formula; space group; system; method; remark; result
amorphous ternary oxide containing gallium and zinc in a mole ratio of 2 to 1; -; "O atom (bonded to 2 Ga and 2 Zn; to 2 Ga and 1 Zn without the defect; 3.64 Å from the defect) at an O vacancy holding one H (charge -1; as H on metal; the missing O was bonded to 2 Ga and 1 Zn; nearest metals Ga at 1.3 Å, Ga at 2.0 Å, Zn at 2.1 Å, Ga at 3.1 Å and Ga at 3.3 Å)"; LAK on r²SCAN geometries; "such values missed their lab check; a learned potential made the glass; metals trap two of the electrons, and in HSE06 such forms are almost never as stable as charge +1"; ¹⁷O quadrupolar coupling constant C_Q 2.89 MHz
the aqueous cleavage of the Y-O bond of Y(OH)2(H2O)-OSi(OH)3 (a cluster model of a silicate of Y) by acid hydrolysis with H3O⁺; -; 3 further explicit waters, etchant at 1 mol/L, hydrolysis; PBE0-D3(BJ)/SMD//B3LYP-D4; "this method missed its lab check; the change with temperature is unreliable; the metal has fewer neighbors than in many solids, so may react far more easily than its film; the metal may hold too few waters; ωB97M-V's barriers on metals are below measured ones; forms with a further bridge, which can be much lower, were left out"; "log10 of the per-bond transition state theory rate in s⁻¹ at 80 °C in 1 M etchant 7.6; log10 of the per-bond transition state theory rate in s⁻¹ at 160 °C in 1 M etchant 8.4"
hydroxylated monoclinic HfO2(001) surface (7.6 bridging OH/nm²); -; "N atom (in C6H16HfN2; bonded to 2 C and Hf, and to Hf of the surface) of the adsorbed product of the step O-H* + O-Hf(NEtMe)3* → (O)2Hf(NEtMe)2* + HNEtMe (earlier: Hf(NEtMe)4 binds at O-H and loses NEtMe as HNEtMe), adsorbed at a surface density of 0.95 × 10¹⁴ per cm²"; r²SCAN on r²SCAN+rVV10 geometries; the product may have lower forms; "Bader effective charge of nitrogen in the ground state -1.29 e; atoms-in-molecules (AIM) charge on N with the core vacancy present and its charge counted -1.21 e; change in adsorbate Bader electron population from the ground state to the core-hole state (overestimates electron transfer) 0.24"
In2O3:W (Ia-3, 6.25% of In sites, [W] = 1.9×10²¹ cm⁻³); -; periodically repeated neutral dopants, site with 6 O neighbors and point symmetry 2, r2SCAN lattice constants of the pristine host, no SOC; DFT (r2SCAN); "not checked against measurements; another form is close in energy, and other methods may prefer it"; "mean energy of the minority-spin W d level in the conduction band (above the valence band edge) 4.97 eV; bottom of the minority-spin W d level in the conduction band (above the valence band edge) 4.33 eV; top of the minority-spin W d level in the conduction band (above the valence band edge) 5.69 eV; electron filling of the minority-spin tungsten d level within the conduction band 0.0 %; share on W of the minority-spin W d level in the conduction band 52 %"
gaseous AlMe(NMe2); -; name: (dimethylamido)(methyl)aluminium; ωB97M-V//ωB97X-D3(BJ); not checked against measurements; "ionisation energy (vertical) 7.00 eV; adiabatic ionisation potential (AIP) 6.11 eV; EA_vert 0.72 eV; adiabatic electron affinity (AEA) 1.08 eV; anion vertical detachment energy 1.31 eV"
gas-phase reaction Zr(N(CH3)2)3Cp → Zr(CH3NCH2)(N(CH3)2)Cp + HN(CH3)2; -; -; PBE0-D3(BJ); not checked against measurements; "ΔrH(298 K) 200.2 kJ/mol; entropy change of the reaction at 298 K and 1 bar 171 J/(mol K)"
gaseous Fe(dmbd); -; name: (2,3-dimethylbutadiene)iron; ωB97M-V//ωB97X-D3(BJ); not checked against measurements; adiabatic ionisation potential (AIP) 5.92 eV
polar orthorhombic (Pca21) HfO2 with N on 3.12% of the anion sites and F on 3.12% of the anion sites; -; variable-cell relaxation to zero stress, Hf32O60N2F2 supercell; DFT-PBEsol; not checked against measurements; calculated VBM–CBM gap (counting any defect levels) 4.10 eV
BH2I(ads) → BHI(ads) + H(ads) on the Mo(321) surface; -; -; RPBE//rev-vdW-DF2; not checked against measurements; energy of reaction with all species adsorbed separately 0.05 eV
non-crystalline In–Ga–Zn oxide with [In]:[Ga]:[Zn] = 1:3:6; -; "In atom (neighbours O at 2.06, 2.09, 2.15, 2.15 and 2.20 Å; nearest metal Zn at 2.97 Å; 5.11 Å from the defect) at an O vacancy holding one H (charge 0; as H on metal; the missing O was bonded to 1 In, 2 Ga and 1 Zn; nearest metals Ga at 1.7 Å, Ga at 1.9 Å, Zn at 1.9 Å, In at 2.6 Å and Ga at 3.2 Å)"; DFT (r2SCAN); "not checked against measurements; a learned potential made the glass; this method's Ga and In couplings were 30 to 70% too small in two measured radicals; the isotropic part lacks core polarization; this form is never the stable one in HSE06"; "A_iso(¹¹⁵In) 86.1 MHz; smallest-magnitude principal value of the ¹¹⁵In hyperfine tensor 83.0 MHz; ¹¹⁵In A-tensor principal value (middle by absolute value) 83.6 MHz; principal value of A(¹¹⁵In) with the largest magnitude 91.6 MHz"
Co2B; I4/mcm; -; rev-vdW-DF2; -; "maximum phonon frequency without LO-TO splitting 526 cm⁻¹; zero-point energy 0.055 eV per atom; S_vib at 298 K per mole of formula units 64.1 J/(mol K)"
non-crystalline In–Ga–Zn oxide with [In]:[Ga]:[Zn] = 1:4:1; -; "Ga atom (bonded to 4 O; to 5 O without the defect; 3.57 Å from the defect) at an O vacancy (charge +2; the missing O was bonded to 1 In and 2 Ga; nearest metals Ga at 1.7 Å, Ga at 2.1 Å, In at 2.8 Å, Zn at 3.0 Å and Ga at 3.4 Å)"; HSE06 on r²SCAN geometries; "such values missed their lab check; a learned potential made the glass"; ⁷¹Ga C_Q 22.1 MHz
Al4Zr5; P63/mcm, No. 193; r²SCAN geometry; r²SCAN + Boltzmann transport with a constant mean free path; not checked against measurements; "orbital magnetoresistance with the field perpendicular to the current (three-axis average, field × mean free path = 100 T nm) 3.3 %; orbital magnetoresistance with the field perpendicular to the current (three-axis average, field × mean free path = 1000 T nm) 51 %; orbital magnetoresistance with field parallel to current (average of three axes, B times mean free path = 100 T nm) 1.5 %; orbital magnetoresistance with field parallel to current (average of three axes, B times mean free path = 1000 T nm) 19 %"
amorphous ternary oxide containing indium and zinc in a mole ratio of 1 to 2; -; 48 Zn atoms, non-defective cell, melt-quench realization 1; DFT (r2SCAN); "such values missed their lab check; a learned potential made the glass"; "mean absolute ⁶⁷Zn quadrupolar coupling constant C_Q over all sites 20.0 MHz; average absolute nuclear quadrupole coupling constant (C_Q) of ⁶⁷Zn for the 39 sites with 4-fold oxygen coordination 19.7 MHz; average absolute nuclear quadrupole coupling constant (C_Q) of ⁶⁷Zn for the 8 sites with 5-fold oxygen coordination 16.6 MHz"
rutile TiO2 with 2 La for Ti and 1 O vacancy in 8 formula units; -; lowest arrangement found, (110) film at +2% biaxial strain, space group P1; DD-PBE0 on r²SCAN+rVV10 geometries; "not checked against measurements; the rutile cell is partly reconstructed; for one orientation of the dopants"; calculated VBM–CBM gap 4.42 eV
monoclinic arsenic selenide; P21/c, No. 14; F substitutional on Se, 4e position, CN = 2 (As), average neighbour distance 2.41 Å; DD-RSH-CAM; "a charge may not be stable; this method missed its lab check"; "ε(+/0) − Ev 1.05 eV; Ec − ε(+/0) 1.14 eV; ε(0/−) − Ev 1.28 eV; Ec − ε(0/−) 0.91 eV"
amorphous In-Ga-Zn oxide (In:Ga:Zn = 2:1:2); -; "O atom (bonded to 3 In and 1 Zn; 2.90 Å from the defect) at an O vacancy (charge +2; the missing O was bonded to 3 In and 1 Zn; nearest metals In at 2.1 Å, Zn at 2.1 Å, In at 2.3 Å, In at 2.7 Å and In at 3.3 Å)"; DFT (r2SCAN); "not checked against measurements; a learned potential made the glass; without the cell's charged background, about 0.2 eV higher per unit of positive charge; with the core hole its sign may differ"; "initial-state oxygen 1s core-electron binding energy minus its mean value in the film without defects 0.57 eV; change in the atom's initial-state O 1s binding energy on introducing the defect 0.46 eV"
ordered Hf0.5Zr0.5O2; Pc, No. 7; complex formed by H at an interstitial site and an Al substitutional on Hf, polar orthorhombic phase, Hf and Zr in alternate (001) planes, charge -2, C1 symmetry, local vibrational mode: the 2nd highest of 3; DFT (r2SCAN); -; "harmonic vibrational frequency 1177 cm⁻¹; harmonic vibrational frequency (96-site supercell, single k-point) 1191 cm⁻¹; wavenumber ν̃ in the harmonic approximation for ²H on the defect's H site 871 cm⁻¹"
low quartz (silica); -; complex formed by F at an interstitial site and a N substitutional on O, charge -1, spin 1/2, about C1 symmetry, nucleus: O with 2 Si at 1.61 Å, 3.35 Å from the atom with the most spin; PBEsol on HSE06 geometries; -; "isotropic hyperfine interaction with the oxygen-17 nucleus -2.41 MHz; ¹⁷O axial hyperfine parameter b with A∥ = a + 2b -0.79 MHz; oxygen-17 quadrupole coupling constant (QCC) -5.31 MHz; spin-up minus spin-down electron count in the atom's Voronoi cell 0.006 electrons"
bare, unpassivated (0001) surface of the α polymorph of Al2O3; -; C atom (bonded to O and 2 C, and to O of the surface) of intact adsorbed hexafluoroacetylacetone (enol), adsorbed at a surface density of 0.73 × 10¹⁴ per cm²; PBEsol ΔSCF on r²SCAN+rVV10 geometries; "not checked against measurements; at best metastable, as a reacted form is lower; a bond of the surface opens"; C 1s core-level shift vs. gas-phase hexafluoroacetylacetone (reference C bonded to O and 2 C, 1.23, 1.43 and 1.54 Å from its non-H neighbours) -0.14 eV
orthorhombic antipolar Hf0.5Zr0.5O2 (space group No. 61, Pbca) containing gallium on 18.8% of its cation sites and charge-balancing oxygen vacancies on 4.69% of its O sites; -; fully relaxed, single Hf13Zr13Ga6O61 SQS; HSE06 on r²SCAN+rVV10 geometries; not checked against measurements; calculated VBM–CBM gap (counting any defect levels) 5.20 eV
Sr3Tl5; Cmcm; r2SCAN structure, axes b < a < c; hybrid DFT (HSE06); -; "a-axis ρ₀λ figure of merit in the constant-mean-free-path approximation 32.8 ×10⁻¹⁶ Ω m²; ρ₀λ product along b (constant mean free path approximation) 32.7 ×10⁻¹⁶ Ω m²; ρλ along the c axis at constant λ 25.8 ×10⁻¹⁶ Ω m²; resistivity times electron mean free path (same λ for all states, from the directional mean of the conductivity) 30.1 ×10⁻¹⁶ Ω m²"
substitutional S on the Al sublattice at the Σ7 (321)/[-111] STGB in CsCl-type RuAl; -; segregation site: most compressed Al, boundary area per solute atom = 1.00 nm²; DFT (r2SCAN); not checked against measurements; energy of the segregated solute minus that of the solute on a substitutional site in bulk RuAl -0.90 eV
a-InGaZnO4; -; "In atom (neighbours O at 2.12, 2.15, 2.24 and 2.44 Å; nearest metal Ga at 2.96 Å; 2.63 Å from the defect) with the most spin in its sphere at an O vacancy holding one H (charge 0; as H on metal; the missing O was bonded to 1 Ga and 2 Zn; nearest metals Ga at 1.7 Å, Zn at 2.1 Å, In at 2.6 Å, Zn at 3.0 Å and Zn at 3.4 Å)"; HSE06 on r²SCAN geometries; "a learned potential made the glass; this form is never the stable one in HSE06"; "l = 0 component of the spin population in the atom's PAW augmentation sphere 0.273 electrons; p spin population ρp inside the atom's PAW sphere 0.068 electrons; d contribution to the atomic spin moment inside the PAW sphere 0.000 electrons"
gas-phase reaction SiH2(PH3) → SiH2 + PH3; -; -; ωB97M-V//PBE0-D3(BJ); not checked against measurements; "BDE at 298 K 95.8 kJ/mol; Gibbs free energy of reaction at 298 K and 1 bar 56 kJ/mol; Gibbs free energy of reaction at 500 K and 1 bar 28 kJ/mol; Gibbs free energy of reaction at 700 K and 1 bar 2 kJ/mol"
ZrO2; P42/nmc; interstitial Mo; DD-RSH-CAM; "a lower state may be missing; a charge may not be stable; this method missed its lab check on levels"; "ZPL position for electron capture by a center of charge +3 3.34 eV; reorganisation energy λ for electron capture by a centre of charge +3 0.91 eV; average phonon energy ⟨ħω⟩ for electron trapping at a defect of charge +3 67 meV; lower bound to the Huang-Rhys S factor for electron capture at a centre in charge state +3 13.5; classical electron capture barrier ΔEb (initial charge +3) 1.62 eV; Eem (radiative e⁻ capture, initial charge +3) 2.43 eV"
Sc-doped wurtzite AlN with Sc on 27.1% of cation sites; -; (0001) film, equibiaxial strain 0%, one SQS realization, cell contents Al35Sc13N48; DFT (LDA); the same calculation in r2SCAN+rVV10 missed its lab check; squared thickness-mode coupling factor k_t² 20.0 %
second intermediate in the aqueous cleavage of the Ge-Si bond of Ge(SiH3)(OH)2-SiH3 (a cluster model of SiGe) by HF with H3O⁺; -; "3 further explicit waters, etchant at 1 mol/L, its parts already together, associative path; at this point: with the bond broken and a new group on the center"; ωB97M-V/SMD//B3LYP-D4; -; "WBI of the Ge–Si bond to the leaving group 0.04; intrinsic atomic orbital partial charge on the central germanium atom 1.35 e; IAO atomic charge on the departing Si atom -0.24 e; Ge-F Wiberg bond order (new bond) 0.63"
the reaction SiH3N(CH3)2* → SiH2N(CH3)2* + H* on Si-terminated Mo3Si(110); -; -; r²SCAN+rVV10//rev-vdW-DF2; not checked against measurements; energy of reaction with all species adsorbed separately 0.29 eV
(2×1) Si(100) with F on every dimer atom, one each; -; "etch step (*Ge)SiF3 + *Ge-F → *Ge + *Ge + SiF4(g) (SiF4 leaving, with a neighbour's F; once the site has reacted with 2 F2; Ge in place of two of the site's Si neighbours), surface area of 1.18 nm² per cell"; transition-state theory on rev-vdW-DF2//r²SCAN+rVV10; r2SCAN+rVV10 missed its lab check on barriers; "log10 of the rate coefficient for barrier crossing in s⁻¹ at 25 °C 4.0; log10 of the rate coefficient for barrier crossing in s⁻¹ at 250 °C 7.8; log10 of the rate coefficient for barrier crossing in s⁻¹ at 600 °C 9.9"
zinc blende Al0.75Sc0.25N with P on 8.33% of the anion sites; -; fully relaxed, single Al36Sc12P4N44 SQS; r²SCAN+rVV10; not checked against measurements; relative energy with respect to the wurtzite phase 110.2 meV per formula unit
4H-SiC; P63mc; vacancy of C next to a vacancy of C, 4H polytype, charge -2, on the C site with 4 Si at 1.89 Å, atom: Si with 2 C at 2.15 to 2.25 Å and 3 Si at 2.33 to 2.42 Å, 1.0 Å from the defect; DFT (r2SCAN); the vacancy's electrons may be shared out unevenly; "ground-state partial charge on silicon from Bader analysis 1.09 e; change in Si Bader charge relative to the perfect crystal -1.64 e"